Bi2Ge2Te5 in P-3m1 | r2SCAN+rVV10 | theoretical Eg (monolayer): 1.01 eV | theoretical minimum direct band gap of the monolayer: 1.04 eV | theoretical SOC-included band gap Eg of the monolayer: 0.34 eV
Y2C electride, isolated Cu impurity | r2SCAN+rVV10 (remark: it replaces C; with a chemical potential of -1.28 eV for the replaced atom) | solution energy referenced to the solute's elemental chemical potential: 1.21 eV
AlCl3 (010) in C2/m, terminated by a half layer of Cl, with Al beneath | r2SCAN+rVV10 | surface energy: 0.3 J m-2
Ba2YGaTe5 in Cmc21, barium vacancy, Wyckoff position 4a (0, 0.13, 0.36) | r2SCAN+rVV10 with HSE06 band edges (remark: further charges may be stable) | N_unpaired (q = +2): 0.00 | N_unpaired (q = 0): 0.00 | N_unpaired (q = -1): 1 | N_unpaired (q = -2): 0.00
RhF3 (10-11) in R-3c, terminated by a half layer of Rh, with F beneath, from the bulk band edges | DFT-HSE06 | electron affinity χ: 4.5 eV
LiScS2 (10-14) in R-3m, LiScS2-terminated, with LiScS2 beneath, from the bulk band edges | DFT-r2SCAN | E_vac − E_VBM: 5.7 eV
cristobalite-type BAsO4 in I-4, F on O's site | r2SCAN with HSE06 band edges (remark: further charges may be stable) | E(1+/1−) - E_VBM: 3.94 eV | E_CBM - E(1+/1−): 2.92 eV
RhSn4 (10-10) in P3121, terminated by a half layer of Sn, with Sn beneath | DFT-r2SCAN | work function Φ: 4.3 eV
SrMg2N2 in P-3m1, Li on Mg's site | r2SCAN with HSE06 band edges (remark: further charges may be stable) | E(0/1−) - E_VBM: 0.49 eV | E_CBM - E(0/1−): 2.42 eV
LiNbO3-type ZnTiO3 in R3c, cobalt atom occupying a zinc lattice site | DFT-HSE06 | E(3+/2+) - E_VBM: 0.03 eV | E_CBM - E(3+/2+): 4.54 eV | E(2+/1+) - E_VBM: 0.65 eV | E_CBM - E(2+/1+): 3.92 eV | E(1+/0) - E_VBM: 1.52 eV | E_CBM - E(1+/0): 3.05 eV
anatase (TiO2), oxygen–titanium divacancy | DFT-HSE06 (remark: shallow levels aren't counted) | lower limit of the stable charge-state range: -2 e
aeschynite-type YCrWO6 (210), terminated by O (out of 7 O), with 3 O, O, YW, Cr, CrW, 6 O (out of 7 O) and O beneath, from the bulk band edges | r2SCAN+U | E_vac − E_VBM: 6.1 eV
chernovite (YAsO4), arsenic self-interstitial | DD-RSH-CAM | E(1+/0) - E_VBM: 5.32 eV | E_CBM - E(1+/0): 2.83 eV | E(0/1−) - E_VBM: 6.24 eV | E_CBM - E(0/1−): 1.91 eV | E(1−/3−) - E_VBM: 6.61 eV | E_CBM - E(1−/3−): 1.54 eV
RbSmO2 in R-3m, oxygen vacancy | r2SCAN with HSE06 band edges (remark: further charges may be stable) | N_unpaired (q = +2): 0.00 | N_unpaired (q = +1): 1 | N_unpaired (q = 0): 0.00
La2O2Te in I4/mmm, lanthanum vacancy, at the allowed chemical potentials that minimize its formation energy | r2SCAN with HSE06 band edges | formation energy (EF = Eg/2): 0.30 eV
La3GaO6 in Cmc21, Mg on Ga's site | r2SCAN with HSE06 band edges | E(0/1−) - E_VBM: 1.00 eV | E_CBM - E(0/1−): 4.48 eV
Lu1.5Sc0.5Si2O7 in C2/m, random alloy | DFT-r2SCAN | heat of mixing: 3.1 meV per atom | interaction parameter Ω: 0.090 eV per shared site | calculated density: 5.58 g/cm3 | V/V_Vegard − 1: -0.1 %
GeVO2 (0001) in R-3m, Ge-terminated, with O beneath and, on the other side, O-terminated, with V beneath | DFT-r2SCAN | mean specific surface energy: 0.42 J m-2 | average isotropic surface stress (positive = tensile): -1.0 N/m
RbZn4(BO3)3 in P2/c, lithium atom occupying a zinc lattice site, Wyckoff site 4g, x = 0.49, y = 0.15, z = 0.12, growth conditions minimizing the defect's E_form | r2SCAN with HSE06 band edges (remark: further charges may be stable) | charge-state 0 formation energy (EF at the VB maximum): 1.02 eV | charge-state -1 formation energy (EF at the VB maximum): 2.55 eV
Zr2NiPdCu2In2 (001) in P-4m2, terminated by a half layer of PdCu, with ZrIn beneath | DFT-r2SCAN | work function Φ: 4.3 eV
Ca3Cu2Zn2As4 in P-3m1, oxygen atom occupying an arsenic lattice site, 2d position, fractional coordinates 1/3, 2/3, 0.39, growth conditions that best promote this defect | r2SCAN with HSE06 band edges (remark: further charges may be stable) | formation energy (EF = Eg/2): 2.17 eV
SrIrIn6 (100) in Pmma, terminated by a half layer of In, with In beneath | DFT-r2SCAN | direction-averaged surface stress (tensile positive): 0.1 N/m
Mg5Si2O8F2 in P21/c, (001) surface, ending in O over MgO, from the bulk band edges | DFT-r2SCAN | electron affinity χ: 2.1 eV
Rh2FeSn (001) in I4/mmm, terminated by a half layer of FeSn, with 2 Rh beneath | DFT-r2SCAN | outward displacement of the outermost Fe atoms relative to the slab centre: -0.41 angstrom | outward displacement of the outermost Sn atoms relative to the slab centre: -0.17 angstrom